## SiH2OC(CH3)(CHC(CH3)(O))* → SiH2* + acac* on Ir(100), acac: acetylacetonate
harmonic transition-state theory on optB88-vdW//rev-vdW-DF2 results
remark: the same calculation in rev-vdW-DF2 missed its lab check on barriers; the saddle is mainly another motion than the bond's breaking; further bonds break past the saddle
log₁₀ of the forward rate constant k_f (s⁻¹) at 200 °C: 10.5
log₁₀ of the forward rate constant k_f (s⁻¹) at 300 °C: 10.9
log₁₀ of the forward rate constant k_f (s⁻¹) at 400 °C: 11.2
log10 of the site-normalized backward rate constant in s⁻¹ at unit coverages, 300 °C: 10.3

## the reaction AlH3(N(CH3)3)* → AlH3* + N(CH3)3* on Rh(111) precovered with 2.5 Me-amd per nm², 1.57 nm² cell, Me-amd: N,N'-dimethylacetamidinate
harmonic transition-state theory on RPBE//rev-vdW-DF2 results
remark: it may split as it lands; no saddle, and the path may rise further; may be too fast, as any rise to the separated fragments isn't counted
log₁₀ of the forward rate constant k_f (s⁻¹) at 200 °C: 13.0
log₁₀ of the forward rate constant k_f (s⁻¹) at 300 °C: 13.1
log₁₀ of the forward rate constant k_f (s⁻¹) at 400 °C: 13.1

## Mo((CH3)3CN)2Cl2(ads) → Mo((CH3)3CN)2Cl(ads) + Cl(ads) on the Mo(110) surface precovered with 11.4 Si atoms per nm², surface cell area 1.75 nm²
harmonic transition-state theory on rev-vdW-DF2 results
remark: this method missed its lab check on clean surfaces' barriers; the surface itself rearranges; an adsorbed state may be short-lived; may be too fast, as any rise to the separated fragments isn't counted
log₁₀ of the forward rate constant k_f (s⁻¹) at 200 °C: 9.9
log₁₀ of the forward rate constant k_f (s⁻¹) at 300 °C: 10.4
log₁₀ of the forward rate constant k_f (s⁻¹) at 400 °C: 10.8

## reaction Ru(C2H5)Cp(CO)2* → Ru(C2H5)Cp(CO)* + CO* on Ru(10-15) precovered with 4.1 C2H5 per nm², surface cell area 1.69 nm²
harmonic transition-state theory on RPBE//rev-vdW-DF2 results
remark: may be too fast, as any rise to the separated fragments isn't counted; the reactant is unbound in this method, so this means little
log₁₀ of the forward rate constant k_f (s⁻¹) at 200 °C: 10.1
log₁₀ of the forward rate constant k_f (s⁻¹) at 300 °C: 10.6
log₁₀ of the forward rate constant k_f (s⁻¹) at 400 °C: 11.0